Simulation summary

At the DFT-r2SCAN level, Hf$_{2}$CoAl$_{4}$ (space group Cm) (in the Ti$_{2}$CoAl$_{4}$ lattice) (remark: doubtful: the result may have an error that comes from the set-up or the analysis) shows a mean distance between the Hf site and its first-shell neighbors of 2.862 angstrom.